Computed values

Within HSE06//r2SCAN+rVV10, the reaction O(surface) + F2(g) → 2 F(surface) + 1/2 O2(g) on initially bare wurtzite ZnO(10-10) with 3.0 × 10¹⁴ O cm⁻² each replaced by 2 F (1.34 nm² cell) (remark: not checked against measurements) is found to have an average ΔE of reaction over the coverage range from zero to the present coverage of -4.76 eV.
Within LC-ωPBE-D3(BJ)/SMD//B3LYP-D4, Si–Si bond scission by NH2O⁻ in water for the silicon model cluster SiH(SiH3)2–SiH3 (3 further explicit waters, etchant at 1 mol/L, associative path) (remark: this method missed its lab check) is found to have a Δ‡G at 25 °C (greatest increase from the reactants or any preceding local minimum) of 84.9 kJ/mol and a log10 of the Eyring rate constant per bond (s⁻¹) at 25 °C and 1 M etchant of -2.1.
the gas-phase reaction MoOF3 → MoF3 + O was studied in ωB97M(2)//PBE0-D3(BJ) (remark: not checked against measurements), where its bond dissociation energy at 298 K (as an enthalpy) equals 601.9 kJ/mol.
Within r2SCAN with semicore states, an O atom (bonded to 3 In and 1 Zn at 2.11 to 2.22 Å) in amorphous In-Ga-Zn-O (In:Ga:Zn = 2:1:2) (defect-free, quenched sample 3) (remark: such values missed their lab check; a learned potential made the glass) is found to have a ¹⁷O quadrupole coupling C_Q (eQV_zz/h) of 3.31 MHz.